Simulation summary

Calculations on monoclinic Mg₄BiSbN₆ in Cm with PBEsol yield a speed of sound (shear waves, polycrystal) of 3.260 km s⁻¹ and a ΘD (elastic) of 449.8 K.
Calculations on InAlPAs in R3m with PET-OMAD-S (machine-learned potential) yield an E_f of -0.33 eV per atom.
With PET-MAD-S 1.6+D3(BJ) (machine-learned potential), we obtain for triclinic CaThIBr₅ in P1 a K0 of 14 GPa.
With r²SCAN, we obtain for BiCuO4 in Cmmm (-1% biaxial strain in the (001) plane) a maximum first-shell O–neighbour separation r_max of 2.327 angstrom and a strain perpendicular to the (001) plane of 0.843 %.
With r²SCAN, we obtain for Mg4ZnS5 in R-3m an E_f of -1.49 eV per atom.
With LDA, we obtain for tetragonal CaSnTe₂ (calcium tin telluride) in P4/mmm (-4.5% biaxial strain in the (001) plane) an average volume per atom of 27.8 Å^3/atom.
Calculations on monoclinic Cu₂Ga₂Se₃Te in C2 (+1.2% shear strain between [100] and [010]) with r²SCAN (remark: without LO-TO splitting) yield a maximum zone-center phonon frequency (no LO-TO splitting) of 239 cm^-1.
With r2SCAN+D4, we obtain for triclinic BaSiTe₃ in P1̄ a frequency of the lowest Γ-point optical mode (negative values denote imaginary frequencies) of 25.68 cm^-1, an ε∞ (isotropic average) of 7.416 and a long-wavelength index of refraction (isotropic average) of 2.723.